When Mg3MoAs2S2 (P63/mmc, #194) is calculated with DFT (r2SCAN), the calculated density is 4.47 g/cm^3, the signed distance to the hull of all other phases (positive above) is 42 meV atom⁻¹ and the energy of cohesion is 3.85 eV atom⁻¹.
When WMo7O24 (Cm, #8) is calculated with r2SCAN+U, the average volume per atom is 13.4 A^3/atom.
We ran DFT (r2SCAN) on Mg2GeO4 (Imma) and found that its ΔHf is -2.52 eV atom⁻¹.
When Rb2GaAlSn4 (P21, #4) (temperature: 300) is calculated with DFT (r2SCAN), the r2SCAN BTE lattice thermal conductivity along c at 300 K is 0.98 W m-1 K-1.